Calculated properties

We ran the study of adsorption in the RPA (on RPBE's orbitals and structures) on the (100) surface of rock-salt HfN (space group Fm-3m) and found that its RPA site-preference energy of CO (top minus best other site) is 0.03 eV.
When a (001) slab of orthorhombic MgNi₂Si₂ (space group Cmcm, #63) is calculated with the study of adsorption in the RPA (on RPBE's orbitals and structures), the RPA site-preference energy of CO (top minus best other site) is -0.23 eV.
We ran the study of adsorption in the RPA (on RPBE's orbitals and structures) on the (100) surface of CeMgRu (space group C2/m) (sites: 2) and found that its RPA site-preference energy of CO (top minus best other site) is 0.07 eV.
We ran the study of adsorption in the RPA (on RPBE's orbitals and structures) on a (001) slab of orthorhombic Zr₃Ga₅ (space group Cmcm, #63) and found that its RPA site-preference energy of CO (top minus best other site) is 0.37 eV.
We ran the study of adsorption in the RPA (on RPBE's orbitals and structures) on a (110) slab of tetragonal PdPb₂ (space group I4/mcm, #140) and found that its RPA site-preference energy of CO (top minus best other site) is -0.16 eV and its E(top) − E(best other site) for H in the RPA is 0.23 eV.
When a (110) slab of cubic Ru₂BeSi (space group Fm3̄m, #225) is calculated with the study of adsorption in the RPA (on RPBE's orbitals and structures), the RPA site-preference energy of CO (top minus best other site) is -0.14 eV.
When the (100) surface of B19 MoIr (space group Pmma) is calculated with the study of adsorption in the RPA (on RPBE's orbitals and structures), the RPA site-preference energy of CO (top minus best other site) is -0.32 eV.
We ran the study of adsorption in the RPA (on RPBE's orbitals and structures) on a (100) slab of tetragonal Ru₂Be₂Al (space group P4/mbm, #127) and found that its RPA site-preference energy of CO (top minus best other site) is -0.32 eV.
We ran the study of adsorption in the RPA (on RPBE's orbitals and structures) on a (111) slab of cubic MgPt₃ (space group Pm3̄m, #221) and found that its RPA site-preference energy of CO (top minus best other site) is 0.14 eV and its E(top) − E(best other site) for H in the RPA is 0.20 eV.
We ran the study of adsorption in the RPA (on RPBE's orbitals and structures) on a (0001) slab of hexagonal Pt₃In₂ (space group P6₃/mmc, #194) (sites: 2) and found that its RPA site-preference energy of CO (top minus best other site) is -0.11 eV.
When the (001) surface of Dy2Ru2Be (space group Immm) is calculated with the study of adsorption in the RPA (on RPBE's orbitals and structures), the RPA site-preference energy of CO (top minus best other site) is 0.06 eV.
We ran the study of adsorption in the RPA (on RPBE's orbitals and structures) on a (100) slab of monoclinic Mg₃Rh₄B₂ (space group P2/m, #10) and found that its RPA site-preference energy of CO (top minus best other site) is -0.30 eV.
We ran the study of adsorption in the RPA (on RPBE's orbitals and structures) on a (001) slab of tetragonal WSi (space group P4/nmm, #129) (sites: 2) and found that its RPA site-preference energy of CO (top minus best other site) is 0.14 eV.
We ran the study of adsorption in the RPA (on RPBE's orbitals and structures) on a (0001) slab of hexagonal SrCu (space group P6₃/mmc, #194) and found that its RPA site-preference energy of CO (top minus best other site) is 0.19 eV.
When the (001) surface of YPt2Al2 (space group I4/mmm) (sites: 2) is calculated with the study of adsorption in the RPA (on RPBE's orbitals and structures), the RPA site-preference energy of CO (top minus best other site) is 0.27 eV.
We ran the study of adsorption in the RPA (on RPBE's orbitals and structures) on a (0001) slab of rhombohedral Ta₃C₂ (space group R3̄m, #166) (sites: 2) and found that its RPA site-preference energy of CO (top minus best other site) is 0.72 eV.